I41/amd HfSiO4(101) on P-4m2 AlGaAs2(112) [zincblende (110)]; r²SCAN+rVV10 with HSE06 band edges; ΔEv (film relative to the substrate) -2.83 eV; ΔEc (film relative to the substrate) 2.71 eV
cubic SiGe(110) covered by tetragonal InGaP2(112) [zincblende (110)], fit 2; r²SCAN+rVV10; interfacial separation energy per unit area 2.46 J/m²; closest atomic contact across the interface 2.27 Å; interfacial dipole -0.32 eV
C_Ge or C_Si substitutional defect at the NiSi0.5Ge0.5(10-1)/Si0.5Ge0.5(111) interface, 1.88×10¹⁴/cm²; HSE06 (remark: another sort of site lies lower; a nearly equal site gives another shift; this method puts another site lower; an idealized interface; the same calculation in r2SCAN failed its lab check); electron Schottky barrier height 0.68 eV; p-type SBH 0.24 eV
largely disordered Tc3Zr on amorphous Al2O3 with 7 O/nm² between them; r2SCAN (remark: a learned potential made the glass; this method failed its lab check); effective workfunction Φ_eff 4.592 eV
interface between largely disordered AlIr and a-HfO2, with 4.5 interfacial O atoms per nm²; r2SCAN (remark: a learned potential made the glass); metal work function after separation from the dielectric 5.176 eV
P63/mmc Ti(0001) on Fm-3m Na2Te(111); r²SCAN+rVV10 (remark: this method failed a lab check: work of separation); work of separation (WoS) 0.86 J/m²
Mo3Si contact to Si(001), with B segregation; r2SCAN; γ_int 1.38 J/m²
tetragonal Cu2ZnGeSe4(101) covered by hexagonal CdSe(11-20); r²SCAN+rVV10; work of separation (WoS) 0.52 J/m²; minimum distance across the interface d_min 2.39 Å; interfacial dipole -0.52 eV
tetragonal KrF2(101) covered by orthorhombic CoAsS(010); r²SCAN+rVV10; work of separation (WoS) 1.73 J/m²; minimum distance across the interface d_min 1.79 Å; interfacial dipole -3.01 eV
cubic ZnGa2O4(100) covered by cubic TiN(100); r²SCAN+rVV10; minimum distance across the interface d_min 1.74 Å; interfacial dipole -2.11 eV
a-SiO2/largely crystalline HfO2 with a dipole layer of mixed oxide, 50% La plus 50% Sr; r²SCAN with HSE06's opening (remark: a learned potential made the glass); calculated slab bandgap 4.798 eV
Sn contact to AlP(001); r2SCAN; γ_int 0.68 J/m²
monoclinic MoTe2(001)/cubic SiGe(110); r²SCAN+rVV10 with HSE06 band edges (remark: this method failed a lab check: a barrier's change between two metals on one substrate); electron Schottky barrier 0.58 eV; hole Schottky barrier 0.43 eV
Co(0001)/MoSi2(001) (molybdenum disilicide structure) stack; r²SCAN+rVV10; vertical distance across the interface 1.83 Å
tetragonal Ga2AsP(001) [zincblende (100)] on top of rhombohedral La4Ti3O12(10-14); r²SCAN+rVV10 with HSE06 band edges; ΔEv (film relative to the substrate) 2.71 eV; ΔEc (film relative to the substrate) -0.02 eV
MoSSe monolayer (Se side down)/Ti3C2Cl2 interface; r²SCAN+rVV10; energy per unit area to separate the interface into unrelaxed slabs 0.288 J/m²; out-of-plane spacing between the 2D layer and the electrode 3.374 Å; work function Φ of the contact 4.535 eV; sheet-induced vacuum level shift 0.848 eV
Fm-3m Cs2TeCl6(110) on P-4m2 InGaAs2(100) [zincblende (110)]; r²SCAN+rVV10 with HSE06 band edges; ΔEv (film relative to the substrate) -2.59 eV; ΔEc (film relative to the substrate) 0.04 eV
AuCu contact to GaN(0001); r²SCAN with HSE06 band edges (remark: this method failed its lab check); electron Schottky barrier 1.05 eV; hole Schottky barrier 2.10 eV
cubic TaC(100) covered by zircon-type ZrSiO4(100); r²SCAN+rVV10 (remark: an idealized interface; this method failed its lab check); inverse areal capacitance of the interface with ions free to relax -1.5 m²/F; static EOT adder with relaxed ions -0.5 Å
Rh(111)/MgF2(101) (rutile structure) stack; r²SCAN+rVV10 (remark: this method failed a lab check: a work of adhesion's change between two substrates); interfacial cleavage energy 0.57 J/m²; effective work of adhesion min(W_sep, 2γ_metal) 0.57 J/m²; angle of contact 142 deg
Pmmn TaNi3(100) on P63mc BeO(10-10); r²SCAN+rVV10 (remark: this method failed a lab check: work of separation); work of separation (WoS) 1.64 J/m²
AuCu3 contact to diamond(110); r²SCAN with HSE06 band edges (remark: this method failed its lab check); electron Schottky barrier 4.07 eV; hole Schottky barrier 1.23 eV
PbHf0.5Sn0.5O3/BaHf0.25Sn0.75O3 on PbHf0.5Sn0.5O3(001); a dielectric-dependent hybrid with spin–orbit coupling (remark: this method failed a lab check: barrier for electrons); ΔEc (second layer relative to the first layer) 0.101 eV
Fm-3m CeO2(111) on R-3m Bi2Te3(0001); r²SCAN+rVV10; work of separation (WoS) 0.30 J/m²; minimum distance across the interface d_min 3.09 Å; interfacial dipole -0.01 eV